DFT results

baddeleyite-type TiO2 (P21/c, monoclinic), Fe at the Ti position (Fe_Ti), site fraction 1/16
functional: GGA-PBEsol
total spin magnetic moment of the cell: 4 Bohr magnetons
largest on-site spin moment: 2.964 Bohr magnetons

β-TeO3, Zn at the Te position (Zn_Te), site fraction 1/8
functional: r²SCAN+D3(BJ)
total spin magnetic moment of the cell: 4 Bohr magnetons
largest on-site spin moment: 0.492 Bohr magnetons

SiSe2 (P21/c), Cl substituting for Se (site 3 of 4), 1 in 32
functional: rVV10
total spin magnetic moment of the cell: 1 Bohr magnetons
largest on-site spin moment: 0.258 Bohr magnetons

IrSr4O6 (R-3c, rhombohedral), Ni at the Ir position (Ni_Ir), site fraction 1/4
functional: r²SCAN+rVV10
total spin magnetic moment of the cell: 3 Bohr magnetons
largest on-site spin moment: 0.544 Bohr magnetons

Ga6P4AsSb (P3m1, trigonal), Ge at the P position (Ge_P) (site 4 of 4), site fraction 1/16
functional: r²SCAN+D3(BJ)
remark: doubtful
total spin magnetic moment of the cell: 0.001 Bohr magnetons
largest on-site spin moment: 0.000 Bohr magnetons

Ta2O5 (Cmmm, orthorhombic), Mg at the Ta position (Mg_Ta), site fraction 1/8
functional: GGA-PBEsol
remark: doubtful: the moment doesn't fit the electron count, so bands are partly filled on this k-mesh
total spin magnetic moment of the cell: 1.885 Bohr magnetons
largest on-site spin moment: 0.922 Bohr magnetons

In5Al2As7 (I-4m2), Cd substituting for In (site 3 of 3), 1 in 10
functional: GGA-PBEsol
remark: doubtful
total spin magnetic moment of the cell: 0.495 Bohr magnetons
largest on-site spin moment: 0.058 Bohr magnetons

chalcopyrite CuBSe2 (I-42d, tetragonal), Fe at the B position (Fe_B), site fraction 1/10
functional: LDA
remark: doubtful: the moment doesn't fit the electron count, so bands are partly filled on this k-mesh
total spin magnetic moment of the cell: 4.474 Bohr magnetons
largest on-site spin moment: 3.215 Bohr magnetons

CrAg3S4 (I-42m), neutral S vacancy, 32-atom cell
functional: r²SCAN
remark: doubtful: the run may have ended in a false, metastable or unconverged electronic or spin state
total spin magnetic moment of the cell: 4.002 Bohr magnetons
largest on-site spin moment: 1.723 Bohr magnetons

zinc blende Si0.5Ge0.5 (F-43m, cubic), Ni at the Si position (Ni_Si), site fraction 1/27
functional: r²SCAN
remark: doubtful
total spin magnetic moment of the cell: 0.250 Bohr magnetons
largest on-site spin moment: 0.094 Bohr magnetons

GaIn5P2Sb4 (Pmm2, orthorhombic), Cd at the In position (Cd_In) (site 4 of 5), site fraction 1/10
functional: GGA-PBEsol
remark: doubtful
total spin magnetic moment of the cell: 0.184 Bohr magnetons
largest on-site spin moment: 0.038 Bohr magnetons

moganite (SiO2), Yb at the Si position (Yb_Si) (site 2 of 2), site fraction 1/12
functional: r²SCAN
total spin magnetic moment of the cell: 2 Bohr magnetons
largest on-site spin moment: 1.121 Bohr magnetons

ZrNCl, O substituting for N in a sheet, 1 in 8
functional: r²SCAN+rVV10
remark: doubtful
total spin magnetic moment of the cell: 0.333 Bohr magnetons
largest on-site spin moment: 0.025 Bohr magnetons

Ba3OS2 (P-3m1, trigonal), neutral O vacancy (V_O), 24-atom supercell
functional: GGA-PBEsol
remark: doubtful: the moment doesn't fit the electron count, so bands are partly filled on this k-mesh
total spin magnetic moment of the cell: 1.111 Bohr magnetons
largest on-site spin moment: 0.023 Bohr magnetons

CoBaP2O7 (P-1, triclinic), Sb at the P position (Sb_P) (site 2 of 2), site fraction 1/8
functional: r²SCAN
total spin magnetic moment of the cell: 12 Bohr magnetons
largest on-site spin moment: 2.629 Bohr magnetons

ordered W0.5Mo0.5S1.5Se0.5 (Imm2, orthorhombic), Fe at the Mo position (Fe_Mo) (site 1 of 2), site fraction 1/4
functional: BEEF-vdW
total spin magnetic moment of the cell: 2.009 Bohr magnetons
largest on-site spin moment: 1.901 Bohr magnetons